Simulation summary

| compound | symmetry | case | theory | remark | maximum site-projected spin moment [μB] |
|---|---|---|---|---|---|
| MnS$_2$ (manganese sulfide) | - | 2D sheet, bilayer, one layer rotated by 180°, S directly above Mn | r²SCAN | - | 2.933 |
| tetragonal CrS$_2$ (chromium sulfide) | I-42d | - | DFT-LDA | - | 1.797 |
| trigonal CdNiO$_2$ (cadmium nickel oxide) | P3m1 | - | HSE | - | 1.621 |
| tetragonal intermetallic ScNbRuFe | P4mm | - | GGA-PBE | doubtful | 0.394 |